First-principles data

r2SCAN predicts that NiY4Zn (space group F-43m) has a partial DOS of Y 4d states at EF per eV and Y atom of 0.85, a partial DOS of Ni 3d states at EF per eV and Ni atom of 0.29 and a partial DOS of Zn 3d states at EF per eV and Zn atom of 0.013.
r2SCAN+rVV10 predicts that Br9CeCs3Cu2 (space group P-3m1) has a partial DOS of Ce 5d states at EF per eV and Ce atom of 0.055, a partial DOS of Ce 4f states at EF per eV and Ce atom of 5.44, a partial DOS of Cu 3d states at EF per eV and Cu atom of 1.36 and a partial DOS of Br 4p states at EF per eV and Br atom of 0.18.
r2SCAN predicts that Ba5Ca4 (space group I4/mmm) has a partial DOS of Ba 5d states at EF per eV and Ba atom of 1.07 and a partial DOS of Ca 3d states at EF per eV and Ca atom of 0.55.
r2SCAN gives Au2Pd3Sn2 (space group R-3m) a partial DOS of Pd 4d states at EF per eV and Pd atom of 0.27, a partial DOS of Au 5d states at EF per eV and Au atom of 0.11, a partial DOS of Sn 5s states at EF per eV and Sn atom of 0.099 and a partial DOS of Sn 5p states at EF per eV and Sn atom of 0.53.
r2SCAN+rVV10 gives NbNi2Se2Te (space group P21/m) a partial DOS of Ni 3d states at EF per eV and Ni atom of 0.90, a partial DOS of Nb 4d states at EF per eV and Nb atom of 0.44, a partial DOS of Te 5s states at EF per eV and Te atom of 0.011, a partial DOS of Te 5p states at EF per eV and Te atom of 0.26 and a partial DOS of Se 4p states at EF per eV and Se atom of 0.42.
r2SCAN gives Ge6Mg7Y4 (space group C2/m) a partial DOS of Y 4d states at EF per eV and Y atom of 0.82, a partial DOS of Ge 4s states at EF per eV and Ge atom of 0.014 and a partial DOS of Ge 4p states at EF per eV and Ge atom of 0.14.
r2SCAN predicts that CeLa2NiPt2Sn3 (space group Amm2) has a partial DOS of La 5d states at EF per eV and La atom of 0.35, a partial DOS of La 4f states at EF per eV and La atom of 0.052, a partial DOS of Ce 5d states at EF per eV and Ce atom of 0.35, a partial DOS of Ce 4f states at EF per eV and Ce atom of 0.70, a partial DOS of Ni 3d states at EF per eV and Ni atom of 0.45 and a partial DOS of Pt 5d states at EF per eV and Pt atom of 0.11.
r2SCAN predicts that AgAu2CaGa (space group I-4m2) has a partial DOS of Ca 3d states at EF per eV and Ca atom of 0.30, a partial DOS of Ag 4d states at EF per eV and Ag atom of 0.051, a partial DOS of Au 5d states at EF per eV and Au atom of 0.070, a partial DOS of Ga 4s states at EF per eV and Ga atom of 0.10 and a partial DOS of Ga 4p states at EF per eV and Ga atom of 0.58.
r2SCAN predicts that CuMnPd2 (space group I4/mmm) has a partial DOS of Mn 3d states at EF per eV and Mn atom of 0.25, a partial DOS of Pd 4d states at EF per eV and Pd atom of 0.15 and a partial DOS of Cu 3d states at EF per eV and Cu atom of 0.14.
r2SCAN+rVV10 gives BiPt4Te8 (space group R-3m) a partial DOS of Bi 6s states at EF per eV and Bi atom of 0.034, a partial DOS of Bi 6p states at EF per eV and Bi atom of 0.87, a partial DOS of Pt 5d states at EF per eV and Pt atom of 0.28, a partial DOS of Te 5s states at EF per eV and Te atom of 0.035 and a partial DOS of Te 5p states at EF per eV and Te atom of 0.27.
r2SCAN predicts that Ag12Sn3Zn (space group P4/mmm) has a partial DOS of Ag 4d states at EF per eV and Ag atom of 0.050, a partial DOS of Zn 3d states at EF per eV and Zn atom of 0.005, a partial DOS of Sn 5s states at EF per eV and Sn atom of 0.086 and a partial DOS of Sn 5p states at EF per eV and Sn atom of 0.63.
r2SCAN predicts that RhSnY (space group P-62m) has a partial DOS of Y 4d states at EF per eV and Y atom of 0.58, a partial DOS of Rh 4d states at EF per eV and Rh atom of 0.49, a partial DOS of Sn 5s states at EF per eV and Sn atom of 0.014 and a partial DOS of Sn 5p states at EF per eV and Sn atom of 0.56.
r2SCAN gives Ta4GeP (space group P4/mcc) a partial DOS of Ta 5d states at EF per eV and Ta atom of 0.67, a partial DOS of Ge 4s states at EF per eV and Ge atom of 0.008, a partial DOS of Ge 4p states at EF per eV and Ge atom of 0.11 and a partial DOS of P 3p states at EF per eV and P atom of 0.064.
r2SCAN gives Au9Mg11Pd4 (space group Cmmm) a partial DOS of Pd 4d states at EF per eV and Pd atom of 0.18 and a partial DOS of Au 5d states at EF per eV and Au atom of 0.054.
r2SCAN predicts that LaPPd (space group P63/mmc) has a partial DOS of La 5d states at EF per eV and La atom of 0.27, a partial DOS of La 4f states at EF per eV and La atom of 0.026, a partial DOS of Pd 4d states at EF per eV and Pd atom of 0.043 and a partial DOS of P 3p states at EF per eV and P atom of 0.071.
r2SCAN gives La2RuZn2 (space group C2/m) a partial DOS of La 5d states at EF per eV and La atom of 0.90, a partial DOS of La 4f states at EF per eV and La atom of 0.082, a partial DOS of Ru 4d states at EF per eV and Ru atom of 0.48 and a partial DOS of Zn 3d states at EF per eV and Zn atom of 0.011.